DFT results

Ca2Ta2O7 [Fd-3m], interstitial Be
functional: the study of a defect (r2SCAN, against HSE06's band edges, with one trapped carrier's self-interaction removed)
formation energy of the defect with the Fermi level at mid-gap, under growth conditions that favour it: -0.33 eV
formation energy of the interstitial with the Fermi level at midgap, referenced to the pure element: -1.74 eV

MgZn<sub>2</sub>Se<sub>3</sub> [Cc, monoclinic], substitutional Na impurity at the Mg site
functional: the study of a defect (r2SCAN, against HSE06's band edges, with one trapped carrier's self-interaction removed)
formation energy of the defect with the Fermi level at mid-gap, under growth conditions that favour it: 0.43 eV

Mg2C3 [Pnnm], interstitial Zn
functional: the study of a defect (r2SCAN, against HSE06's band edges)
formation energy of the defect with the Fermi level at mid-gap, under growth conditions that favour it: 3.00 eV
formation energy of the interstitial with the Fermi level at midgap, referenced to the pure element: 2.75 eV

Ag<sub>3</sub>Hg<sub>2</sub>In<sub>3</sub>Te<sub>8</sub> [P-4, tetragonal], native Ag interstitial
functional: the study of a defect (r2SCAN+rVV10, against HSE06's band edges)
formation energy of the defect with the Fermi level at mid-gap, under growth conditions that favour it: 0.43 eV
formation energy of the interstitial with the Fermi level at midgap, referenced to the pure element: 0.43 eV

MgZnSn2As4 [I-4], Ir on Sn's site
functional: the study of a defect (r2SCAN+rVV10, against HSE06's band edges)
formation energy of the defect with the Fermi level at mid-gap, under growth conditions that favour it: 2.95 eV

BeZnSi<sub>2</sub>P<sub>4</sub> [I-4, tetragonal], Ni at an interstitial site
functional: the study of a defect (r2SCAN, against HSE06's band edges)
formation energy of the defect with the Fermi level at mid-gap, under growth conditions that favour it: 1.61 eV
formation energy of the interstitial with the Fermi level at midgap, referenced to the pure element: 1.04 eV

LiIn<sub>3</sub>As<sub>2</sub>S<sub>2</sub> [P-4m2, tetragonal], H at an interstitial site
functional: the study of a defect (r2SCAN, against HSE06's band edges)
formation energy of the defect with the Fermi level at mid-gap, under growth conditions that favour it: 1.07 eV

ordered Sb<sub>2</sub>Se<sub>2.625</sub>S<sub>0.375</sub> [P-1, triclinic], substitutional Mn impurity at the Sb site
functional: the study of a defect (r2SCAN+rVV10, against HSE06's band edges)
formation energy of the defect with the Fermi level at mid-gap, under growth conditions that favour it: 0.49 eV

triclinic BiNbO<sub>4</sub>, Na at an interstitial site
functional: the study of a defect (r2SCAN, against HSE06's band edges, with one trapped carrier's self-interaction removed)
formation energy of the defect with the Fermi level at mid-gap, under growth conditions that favour it: 1.14 eV
formation energy of the interstitial with the Fermi level at midgap, referenced to the pure element: -1.08 eV

Cu<sub>6</sub>Zn<sub>3</sub>Sn<sub>3</sub>Se<sub>4</sub>S<sub>8</sub> [Cm, monoclinic], Na at an interstitial site
functional: the study of a defect (r2SCAN, against HSE06's band edges)
formation energy of the defect with the Fermi level at mid-gap, under growth conditions that favour it: 1.52 eV
formation energy of the interstitial with the Fermi level at midgap, referenced to the pure element: -0.26 eV

AuO [C2/m, monoclinic], native O interstitial
functional: the study of a defect (r2SCAN+rVV10, against HSE06's band edges)
formation energy of the defect with the Fermi level at mid-gap, under growth conditions that favour it: 1.75 eV
formation energy of the interstitial with the Fermi level at midgap, referenced to the pure element: 1.46 eV

LaTa<sub>7</sub>O<sub>19</sub> [P-6c2, hexagonal], Zn at an interstitial site
functional: the study of a defect (r2SCAN, against HSE06's band edges)
formation energy of the defect with the Fermi level at mid-gap, under growth conditions that favour it: -0.99 eV
formation energy of the interstitial with the Fermi level at midgap, referenced to the pure element: -0.99 eV